Simulation summary

orthorhombic PbF₂ by r2SCAN+rVV10 → hydrolysis reaction energy ΔE for HF generation 0.78 eV per H₂O
(SO₂)(SOF₂) in P1, anion: F by r2SCAN+D4 → hydrolysis reaction energy ΔE for HF generation -0.45 eV per H₂O
rutile ZnF2 in P42/mnm by r²SCAN → hydrolysis reaction energy ΔE for HF generation 0.30 eV per H₂O
PbSnF₈ in Cmmm, anion: F by optB86b-vdW → hydrolysis reaction energy ΔE for HF generation -1.50 eV per H₂O
PbThF6 in C2 by r2SCAN+rVV10 → hydrolysis reaction energy ΔE for HF generation 1.12 eV per H₂O
SrPbF4 in P4/mmm, anion: F, start: crystal by r²SCAN → hydrolysis reaction energy ΔE for HF generation 0.91 eV per H₂O